Simulation summary

monoclinic Ga3Ti2Zr4N3 in C2/c was studied in DFT (r2SCAN), where its Ti–N nearest-neighbor distance equals 2.11 Å, its Zr–N nearest-neighbor distance equals 2.25 Å and its closest Ga–Ga contact distance equals 2.74 Å.
Within DFT (r2SCAN), monoclinic Ga2CoCa2 in C2/m is found to have a Co–Ga nearest-neighbor distance of 2.43 Å, a Ca–Ga nearest-neighbor distance of 3.03 Å and a Ca–Co nearest-neighbor distance of 3.08 Å.
cubic AgNi4Y in F-43m was studied in DFT (r2SCAN), where its closest Ni–Ni contact distance equals 2.43 Å, its Ni–Ag nearest-neighbor distance equals 2.87 Å and its Y–Ni nearest-neighbor distance equals 2.87 Å.
monoclinic BiCeK2Se4 in P2/m was studied in r2SCAN+rVV10, where its Bi–Se nearest-neighbor distance equals 2.96 Å, its Ce–Se nearest-neighbor distance equals 2.98 Å and its K–Se nearest-neighbor distance equals 3.29 Å.
rhombohedral SnAu2Sb in R-3m was studied in DFT (r2SCAN), where its Au–Sb nearest-neighbor distance equals 2.85 Å and its Au–Sn nearest-neighbor distance equals 2.85 Å.
monoclinic PdGeAs4 in P21/c was studied in DFT (r2SCAN), where its closest As–As contact distance equals 2.39 Å, its Pd–As nearest-neighbor distance equals 2.51 Å and its Ge–As nearest-neighbor distance equals 2.61 Å.
cubic Cd2PtNa in Fm-3m was studied in DFT (r2SCAN), where its Na–Cd nearest-neighbor distance equals 2.89 Å and its Pt–Cd nearest-neighbor distance equals 2.89 Å.
orthorhombic BiCuOS (bismuth copper oxysulfide) in C2221 was studied in DFT (r2SCAN), where its Cu–S nearest-neighbor distance equals 2.13 Å and its Bi–O nearest-neighbor distance equals 2.31 Å.
Within DFT (r2SCAN), orthorhombic Ca3Si5 in Fdd2 is found to have a closest Si–Si contact distance of 2.34 Å and a Ca–Si nearest-neighbor distance of 3.09 Å.
CuAg2In2 in C2/c was studied in DFT (r2SCAN), where its closest Cu–Cu contact distance equals 2.66 Å, its Cu–Ag nearest-neighbor distance equals 2.68 Å and its Cu–In nearest-neighbor distance equals 2.76 Å.
Within DFT (r2SCAN), rhombohedral Al3CuCs2F12 in R-3m is found to have an Al–F nearest-neighbor distance of 1.76 Å, a Cu–F nearest-neighbor distance of 2.25 Å and a Cs–F nearest-neighbor distance of 3.01 Å.
Within DFT (r2SCAN), tetragonal Zn2TcTi3 in P4/mmm is found to have a Ti–Tc nearest-neighbor distance of 2.66 Å and a Ti–Zn nearest-neighbor distance of 2.73 Å.
monoclinic SnY6Se3S2 in C2/m was studied in DFT (r2SCAN), where its Y–S nearest-neighbor distance equals 2.75 Å, its Y–Se nearest-neighbor distance equals 2.86 Å and its Y–Sn nearest-neighbor distance equals 2.93 Å.
Within r2SCAN+rVV10, GdSbI6 in C2 is found to have a Sb–I nearest-neighbor distance of 3.02 Å and a Gd–I nearest-neighbor distance of 3.05 Å.
LaRh2As2 in C2/m was studied in DFT (r2SCAN), where its Rh–As nearest-neighbor distance equals 2.44 Å and its La–As nearest-neighbor distance equals 3.06 Å.
monoclinic Ca2NaSbBr8 in P2/m was studied in r2SCAN+rVV10, where its Sb–Br nearest-neighbor distance equals 2.80 Å, its Ca–Br nearest-neighbor distance equals 2.82 Å and its Na–Br nearest-neighbor distance equals 2.87 Å.
Within r2SCAN+rVV10, triclinic C13H16FN5O2S2 in P-1 is found to have a H–N nearest-neighbor distance of 1.01 Å, a C–H nearest-neighbor distance of 1.08 Å, a closest N–N contact distance of 1.27 Å, a C–N nearest-neighbor distance of 1.32 Å, a C–F nearest-neighbor distance of 1.35 Å and a closest C–C contact distance of 1.38 Å.
Within r2SCAN+U, trigonal FeTlTeO6 in P-31c is found to have a Te–O nearest-neighbor distance of 1.93 Å, a Fe–O nearest-neighbor distance of 2.01 Å and a Tl–O nearest-neighbor distance of 2.29 Å.
Within DFT (r2SCAN), orthorhombic Zn6Au5Pd in Cmmm is found to have a Pd–Zn nearest-neighbor distance of 2.65 Å and an Au–Zn nearest-neighbor distance of 2.67 Å.
Within r2SCAN+rVV10, C5H12N2O3 in P2/c is found to have a H–N nearest-neighbor distance of 1.01 Å, a C–H nearest-neighbor distance of 1.09 Å and a C–O nearest-neighbor distance of 1.25 Å.
Within r2SCAN+rVV10, triclinic C9H9CuNO2S in P-1 is found to have a H–C nearest-neighbor distance of 1.08 Å, a N–C nearest-neighbor distance of 1.29 Å, a closest C–C contact distance of 1.38 Å, a C–O nearest-neighbor distance of 1.39 Å, a N–O nearest-neighbor distance of 1.41 Å and a C–S nearest-neighbor distance of 1.73 Å.
Within DFT (r2SCAN), hexagonal RuNi3Sc2 in P63/mmc is found to have a closest Ni–Ni contact distance of 2.39 Å, a Ni–Ru nearest-neighbor distance of 2.52 Å and a Sc–Ru nearest-neighbor distance of 2.85 Å.
tetragonal Fe4YbGe2 in P42/mnm was studied in DFT (r2SCAN), where its Fe–Ge nearest-neighbor distance equals 2.44 Å and its Yb–Ge nearest-neighbor distance equals 2.95 Å.
Within DFT (r2SCAN), orthorhombic ZrYS3 in Pnma is found to have a Zr–S nearest-neighbor distance of 2.62 Å and an Y–S nearest-neighbor distance of 2.75 Å.